Computed values

TiN(100) (bare) vs. a-Si3N4 (NH2: 4.3 nm⁻², NH: 4.3 nm⁻²), initial uptake of bis(cyclopentadienyl)ruthenium after the inhibitor acetylacetone (enol) (100 Pa; a full layer wherever it stays), P_prec = 10 Pa; transition-state theory on rev-vdW-DF2//r²SCAN+rVV10 (no better than guessing on published processes) (remark: this method missed its lab check on sticking probabilities; first steps on ideal surfaces, not a film's selectivity; one patch of a glass that a learned potential made; the slab has a lower form; this approach missed its lab check on selectivity; uptake on TiN(100) may be too low); log10(rate on TiN(100) / rate on Si3N4) at 150 °C -40.2; log10(rate on TiN(100) / rate on Si3N4) at 250 °C -32.3; log10(rate on TiN(100) / rate on Si3N4) at 350 °C -26.9